Computed values

Formula	Symmetry	Case	Theory	Remark	net p-electron spin within the atom's projector augmented-wave sphere [electrons]
monoclinic ZrO2	P21/c	Ge on Zr's site next to Mg on Zr's site, charge -1, spin 1/2, about C1 symmetry, nucleus: O with 1 Ge at 1.85 Å and 1 Zr at 2.16 Å, with the most spin	HSE06 hybrid DFT	this charge is never the stable one	0.501
hexagonal BN	-	(H_{i} + Mg_{B}) complex, at the measured lattice, charge +1, spin 1/2, about C1 symmetry, nucleus: N with 3 B at 1.44 to 1.45 Å, 2.42 Å from the atom with the most spin	HSE06 hybrid DFT	-	0.031
m-HfO2	-	(Li_{i} + Lu_{Hf}) complex, charge +1, spin 1/2, about C1 symmetry, nucleus: O with 2 Hf at 2.14 to 2.16 Å and 1 Lu at 2.31 Å, with the most spin	HSE06 hybrid DFT	-	0.628
wurtzite ZnO	No. 186	(Sn_{Zn} + Cu_{Zn}) complex, charge +2, spin 1/2, about C1 symmetry, nucleus: O with 1 Cu at 1.89 Å and 3 Zn at 1.95 to 2.01 Å, 1.89 Å from the atom with the most spin	HSE06 hybrid DFT	-	0.054
zircon (ZrSiO4)	-	(H_{i} + La_{Zr}) complex, charge +2, spin 1, about C1 symmetry, nucleus: O with 1 Si at 1.60 Å, 1 Zr at 2.17 Å and 1 La at 2.41 Å, 2.33 Å from the atom with the most spin	HSE06 hybrid DFT	the defect's images may have set the spin's place	0.163
B1 MgO	-	(Na_{Mg} + Ga_{Mg}) complex, charge -1, spin 1/2, about C2v symmetry, nucleus: O with 5 Mg at 2.03 to 2.10 Å and 1 Ga at 2.29 Å, 2.29 Å from the atom with the most spin, mean of 2 alike	HSE06 hybrid DFT	this charge is never the stable one	0.051
wurtzite AlN	-	(Li_{Al} + Hf_{Al}) complex, charge +1, spin 1, about Cs symmetry, nucleus: N with 2 Al at 1.85 Å, 1 Li at 1.98 Å and 1 Hf at 1.99 Å, 3.22 Å from the atom with the most spin	HSE06 hybrid DFT	-	0.044
theta-Al2O3	No. 12	(H_{i} + H_{i}) complex, charge -1, spin 1/2, about C1 symmetry, nucleus: O with 3 Al at 1.77 to 1.88 Å, 2.26 Å from the atom with the most spin	HSE06 hybrid DFT	this charge is never the stable one	0.030
rutile TiO2	No. 136	Pd_{Ti} defect, charge -1, spin 1/2, about D2h symmetry, nucleus: O with 2 Ti at 1.88 to 1.97 Å and 1 Pd at 2.02 Å, 2.02 Å from the atom with the most spin, mean of 4 alike	HSE06 hybrid DFT	-	0.005
α-quartz SiO2	No. 154	(Cu_{i} + S_{O}) complex, charge 0, spin 1/2, about C1 symmetry, nucleus: O with 2 Si at 1.64 Å and 1 Cu at 2.15 Å, 2.15 Å from the atom with the most spin	HSE06 hybrid DFT	this charge is never the stable one	0.004
ZB GaAs	-	(V_{As} + Be_{Ga}) complex, charge +1, spin 1/2, about Cs symmetry, nucleus: Be with 3 As at 2.20 to 2.21 Å, part of the defect, 4.4 Å from the atom with the most spin	HSE06 hybrid DFT	this charge is never the stable one	0.004
hexagonal GeO2	-	(N_{O} + Al_{Ge}) complex, charge 0, spin 1, about C1 symmetry, nucleus: O with 2 Ge at 1.74 Å, 3.05 Å from the atom with the most spin	HSE06 hybrid DFT	-	0.008
beta-Ga2O3	-	(Si_{Ga} + Li_{Ga}) complex, charge 0, spin 1/2, on the Ga site with 4 O at a mean 1.84 Å and the Ga site with 4 O at a mean 1.84 Å, about C1 symmetry, nucleus: O with 3 Ga at 1.85 to 1.99 Å, 2.53 Å from the atom with the most spin	HSE06 hybrid DFT	-	0.101
C-type Y2O3	-	(H_{i} + H_{i}) complex, charge +1, spin 1/2, about C1 symmetry, nucleus: O with 4 Y at 2.21 to 2.33 Å, 2.55 Å from the atom with the most spin	HSE06 hybrid DFT	this charge is never the stable one	0.044
zinc-blende InP	No. 216	(P_{In} + N_{P}) complex, charge +1, spin 1/2, about C3v symmetry, nucleus: N with 3 In at 2.21 Å, part of the defect and with the most spin	HSE06 hybrid DFT	this charge is never the stable one	0.561
wurtzite GaN	P63mc	Pd on Ga's site, charge -1, spin 1, about Cs symmetry, nucleus: N with 3 Ga at 1.90 to 1.91 Å and 1 Pd at 2.14 Å, 2.14 Å from the atom with the most spin	HSE06 hybrid DFT	-	0.145